crystal, symmetry, system, functional, remark, result
Hg2Zn2SeTe3, P3m1, "(11-20) surface, 10.9 Å film", PET-OMAD-S (machine-learned potential), -, surface energy 0.18 J/m^2
Ta4Nb4AsP7, Cm, "neutral Ta-on-Nb antisite (site 3 of 4), 32-atom cell, from the pure elements", LDA, doubtful: it includes the strain energy of another functional's geometry, formation energy 0.18 eV